DFT results

compound & symmetry & system & theory & remark & ¹¹⁵In isotropic hyperfine constant [MHz] & anisotropic ¹¹⁵In hyperfine interaction constant b (A∥ = a + 2b) [MHz] \\
\hline
bixbyite In$_2$O$_3$ & No. 206 & indium–oxygen divacancy, charge 0, spin 1/2, on the In site with 6 O at a mean 2.19 Å, about C1 symmetry, nucleus: In with 6 O at 2.11 to 2.22 Å, 4.66 Å from the atom with the most spin & HSE & this charge is never the stable one; the isotropic part lacks core polarization & -11.8 & 0.50 \\